DFT (PBEsol) predicts that the (10-10) surface of TiNbRu4Al2 [R-3m] (6.2 Å film) has a workfunction of 4.30 eV. PW91+SOC predicts that the zincblende Si0.5Ge0.5 (110) surface (H-terminated 5.9 Å slab) has a valence band maximum below the vacuum level of 4.74 eV. RPBE+D3 predicts that the (001) surface of CuAl4 [Immm] (7.0 Å film) has a calculated energy gap of 0.00 eV. HSE06@PBE predicts that the monoclinic AlGaO3 (100) surface (d_slab = 17.7 Å) has an EA of 3.43 eV.